[HSE06 ΔSCF on r2SCAN geometries] amorphous Ga-Zn-O with Ga:Zn = 2:1, O atom (neighbours Ga at 1.83 Å (which has 4 O), Ga at 1.85 Å (4 O), Zn at 1.98 Å (4 O)), non-defective cell, melt-quench realization 6 (remark: not checked against measurements; a learned potential made the glass): ΔBE(O 1s) relative to the O mean in the defect-free film = 0.08 eV
[r2SCAN ΔSCF] amorphous InGaZnO_x (In/Ga/Zn molar ratio 10/1/1), O atom (neighbours In at 2.02 Å (which has 5 O), In at 2.08 Å (5 O), In at 2.12 Å (6 O)), non-defective cell, melt-quench realization 7 (remark: not checked against measurements; a learned potential made the glass): ΔBE(O 1s) relative to the O mean in the defect-free film = -0.60 eV
[HSE06 ΔSCF] Si4O5N2/Si(001) interface, O atom (bonded to 2 Si at 1.64 Å with an angle of 166°; 2.2 Å from the defect's centre; 0.4 Å into the amorphous Si4O5N2 from the interface) at an N vacancy (charge 0; spin moment 1 μB; 0.4 Å into the amorphous Si4O5N2 from the interface) in a stack (remark: atoms' shifts narrowly missed their lab check; one small model of the interface; the mean of any spin-split line): O 1s BE shift (reference: mean peak position inside the amorphous Si4O5N2, defect absent) = -0.66 eV
[r2SCAN ΔSCF] monoclinic hafnia, nitrogen–tantalum complex (N_{i}–Ta_{Hf}), charge 0, on the O site with 3 Hf at 2.04 to 2.14 Å, atom: O with 1 N at 1.49 Å, 1 Ta at 2.02 Å and 2 Hf at 2.18 to 2.67 Å, part of the defect (remark: such values missed their lab check): ΔE_B(O 1s) relative to the perfect-crystal O site average = 1.38 eV, O 1s BE shift due to initial-state effects, relative to the pristine bulk value averaged over O sites = 1.54 eV, final-state contribution to the O 1s core-level shift relative to the average over O sites in the perfect crystal = -0.16 eV
[LAK ΔSCF on r2SCAN geometries] amorphous InGaZnO_x (In/Ga/Zn molar ratio 2/1/3), O atom (of a hydroxyl; neighbours Zn at 2.10 Å (which has 4 O), In at 2.24 Å (6 O), In at 2.30 Å (6 O); H at 0.984 Å; 0.98 Å from the defect) at interstitial H (charge +1; as a hydroxyl; nearest metals Zn at 2.4 Å, Zn at 2.4 Å, In at 2.5 Å, In at 2.6 Å and In at 2.7 Å) (remark: a learned potential made the glass; without the cell's charged background, about 0.2 eV higher per unit of positive charge): ΔBE(O 1s) relative to the O mean in the defect-free film = 1.60 eV
[LAK ΔSCF on r2SCAN geometries] amorphous InGaZnO_x (In/Ga/Zn molar ratio 3/2/1), O atom (neighbours Ga at 1.89 Å (which has 4 O), Ga at 1.90 Å (3 O), In at 2.14 Å (5 O), In at 2.45 Å (6 O); 2.51 Å from the defect) at an O vacancy holding one H (charge +1; as H on metal; the missing O was bonded to 2 In and 2 Ga; nearest metals Ga at 1.8 Å, Ga at 2.1 Å, In at 2.5 Å, In at 2.6 Å and In at 3.6 Å) (remark: not checked against measurements; a learned potential made the glass; without the cell's charged background, about 0.2 eV higher per unit of positive charge): ΔBE(O 1s) relative to the O mean in the defect-free film = 0.88 eV
[HSE06 ΔSCF on r2SCAN geometries] amorphous In-Ga-O with In:Ga = 2:1, O atom (neighbours Ga at 1.86 Å (which has 4 O), In at 2.12 Å (6 O), In at 2.14 Å (5 O); 2.58 Å from the defect) at interstitial H (charge -1; as H on metal; nearest metals In at 1.8 Å, In at 1.8 Å, Ga at 3.0 Å, Ga at 3.1 Å and In at 3.3 Å) (remark: not checked against measurements; a learned potential made the glass; usually not the lowest form at this charge; without the cell's charged background, about 0.2 eV higher per unit of positive charge): ΔBE(O 1s) relative to the O mean in the defect-free film = -0.71 eV
[HSE06 ΔSCF on r2SCAN geometries] m-zirconium dioxide, oxygen–tantalum complex (O_{i}–Ta_{Zr}), charge -1, atom: O with 1 Ta at 2.02 Å, 2 Zr at 2.16 to 2.25 Å and 5 O at 2.31 to 2.60 Å, part of the defect (remark: such values missed their lab check): ΔE_B(O 1s) relative to the perfect-crystal O site average = -0.87 eV
[r2SCAN ΔSCF] hexagonal lanthana, strontium–silicon complex (Sr_{La}–Si_{La}), charge 0, atom: O with 1 Si at 1.65 Å, 2 La at 2.62 to 2.63 Å and 1 Sr at 2.90 Å, 1.6 Å from the defect (remark: such values missed their lab check): O 1s binding energy shift with respect to the corresponding site in the pristine bulk = 1.02 eV, ΔE_B(O 1s) relative to the perfect-crystal O site average = 1.15 eV, initial-state O 1s binding-energy shift with respect to the corresponding site in the pristine crystal = 0.38 eV, core-hole screening component of the oxygen 1s XPS chemical shift vs. the same crystallographic site in the defect-free crystal = 0.64 eV
[r2SCAN ΔSCF] a-In2O3, O atom (of a hydroxyl; neighbours In at 2.23 Å (which has 5 O), In at 2.31 Å (5 O), In at 2.38 Å (5 O); H at 0.980 Å; 0.98 Å from the defect) at interstitial H (charge +1; as a hydroxyl; nearest metals In at 2.6 Å, In at 2.7 Å, In at 2.8 Å, In at 2.9 Å and In at 2.9 Å) (remark: a learned potential made the glass; without the cell's charged background, about 0.2 eV higher per unit of positive charge): ΔBE(O 1s) relative to the O mean in the defect-free film = 1.59 eV
[PBEsol ΔSCF on HSE06 geometries] HfO2/SiO2/Si(001), O atom (bonded to 2 Si at 1.61 to 1.65 Å with an angle of 135°; 2.6 Å from the defect's centre; 0.6 Å into the Si from the Si/SiO2 interface at the channel's upper face) at interstitial O (charge 0; 1.4 Å into the amorphous SiO2 from the Si/SiO2 interface at the channel's upper face) in a stack (remark: atoms' shifts narrowly missed their lab check; one small model of the interface; atoms move off their sites): O 1s core-level shift relative to the same atom in the defect-free structure = -0.66 eV, initial-state O 1s binding energy shift relative to the same atom in the defect-free structure = -0.23 eV, ΔE_B^final(O 1s), screening term only, vs. the same atom without the defect = -0.43 eV
[HSE06 ΔSCF on r2SCAN geometries] tetragonal germania, cobalt dopant on a germanium site, charge -1, atom: O with 2 Ge at 1.85 to 1.86 Å and 1 Co at 1.89 Å, 1.9 Å from the defect (remark: such values missed their lab check): O 1s core-level shift (CLS) referenced to the ideal bulk crystal = -0.81 eV
[HSE06 ΔSCF on r2SCAN geometries] amorphous InGaZnO_x (In/Ga/Zn molar ratio 2/1/2), O atom (of a hydroxyl; neighbours Zn at 2.04 Å (which has 5 O), Zn at 2.08 Å (4 O), In at 2.26 Å (5 O); H at 0.989 Å; 0.99 Å from the defect) at interstitial H (charge -1; as a hydroxyl; nearest metals Zn at 2.4 Å, Zn at 2.5 Å, In at 2.7 Å, In at 2.9 Å and In at 3.0 Å) (remark: a learned potential made the glass; it may ionize in a larger cell; metals trap two of the electrons, and in HSE06 such forms are almost never as stable as charge +1; includes a lasting rearrangement of the glass; without the cell's charged background, about 0.2 eV higher per unit of positive charge): ΔBE(O 1s) relative to the O mean in the defect-free film = 0.58 eV
[LAK ΔSCF on r2SCAN geometries] amorphous In-Zn oxide (In:Zn = 5:1), O atom (neighbours In at 2.10 Å (which has 5 O), Zn at 2.10 Å (4 O), In at 2.11 Å (6 O), In at 2.40 Å (6 O); 3.01 Å from the defect) at an O vacancy holding one H (charge +1; as H on metal; the missing O was bonded to 4 In; nearest metals In at 2.0 Å, In at 2.4 Å, In at 2.5 Å, In at 2.7 Å and Zn at 3.1 Å) (remark: not checked against measurements; a learned potential made the glass; without the cell's charged background, about 0.2 eV higher per unit of positive charge): ΔBE(O 1s) relative to the O mean in the defect-free film = 0.21 eV
[HSE06 ΔSCF on HSE06+D3(BJ) geometries] HfO2 (amorphous) on MoS2 (monolayer), O atom (bonded to 3 Hf at 2.01 to 2.15 Å; 2.4 Å from the defect's centre; 6.5 Å into the amorphous HfO2 from the other interface) at an O vacancy (charge +2; 5.1 Å into the amorphous HfO2 from the interface) in a stack (remark: atoms' shifts narrowly missed their lab check; one small model of the interface; includes a wider rearrangement of the stack): O 1s BE shift (reference: mean peak position inside the amorphous HfO2, defect absent) = 0.95 eV
[r2SCAN ΔSCF on HSE06+D3(BJ) geometries] amorphous HfO2 on monolayer WS2, O atom (bonded to 1 O at 1.46 Å and 2 Hf at 2.25 to 2.26 Å; 0.0 Å from the defect's centre; 1.5 Å into the amorphous HfO2 from the interface) at an O dangling bond (backed by three Hf) (charge +1; 1.5 Å into the amorphous HfO2 from the interface) in a stack (remark: atoms' shifts narrowly missed their lab check; one small model of the interface; the defect has rebonded away from its first site): O 1s BE shift (reference: mean peak position inside the amorphous HfO2, defect absent) = 2.44 eV